DFT results

We ran r2SCAN on r2SCAN+rVV10 geometries on the reaction Mg-O + HF → Mg-F + H-O of one molecule with one Mg-O bond in a-MgSiO3 (at one 2.02 Å bond picked for a low product, with the attacked Mg bonded to 5 O, and the leaving O to 1 Si and 2 Mg at angles of 91° and 137° to the bond) (remark: the same calculation in r2SCAN+rVV10 missed its lab check on reaction energies; a learned potential made the glass; other bonds change too; the search is unsure in glasses with a metal; counted from a lower form of the glass) and found that its ΔrE relative to the infinitely separated molecule and glass, negative if exoergic is -1.60 eV.
When a Ga atom (bonded to 6 O; 3.90 Å from the defect) at an O vacancy holding one H (charge -1; as H on metal; the missing O was bonded to 1 In, 1 Ga and 1 Zn; nearest metals In at 1.5 Å, Ga at 1.6 Å, Ga at 2.6 Å, Ga at 3.5 Å and Ga at 3.6 Å) in amorphous InGaZnO4 is calculated with r²SCAN (remark: not checked against measurements; a learned potential made the glass; the structure isn't a minimum in HSE06; metals trap two of the electrons, and in HSE06 such forms are almost never as stable as charge +1; without the cell's charged background, about 0.2 eV higher per unit of positive charge; with the core hole its sign may differ), the initial-state Ga 1s core-level binding energy shift relative to the Ga average in the defect-free film is -0.28 eV and the initial-state gallium 1s core-electron binding energy minus that of the same atom without the defect is -0.01 eV.
When a freestanding NW (wire axis ∥ [110], D = 1.21 nm) of TiN (Fm-3m) (36 atoms per unit cell, composition Ti18N18) is calculated with r²SCAN (remark: magnetic here, unlike the bulk, perhaps spuriously), the largest atomic moment, m_max is 0.74 μB, the minimum local magnetic moment (negative if antiparallel to the largest) is -0.74 μB and the net magnetic moment per 36-atom cell (sum of atomic moments) is 0.01 μB.
We ran PBEsol on Re at the Cu/β-Si3N4 coincidence phase boundary, (111) plane of Cu against (0001) plane of β-Si3N4 (solute coverage 1 atom per 0.50 nm², 9:1 coincidence cell, 0° rotation, Si3N4 strained -0.3% and -0.3%) (remark: the same calculation in r2SCAN missed its lab check; an idealized interface, with no sites tried inside the Si3N4; the conductor would break within itself first; the fracture surfaces are metastable) and found that its change in Griffith work of interfacial separation per solute atom (Rice-Wang, negative if embrittling), solute on the copper fracture surface is 0.49 eV.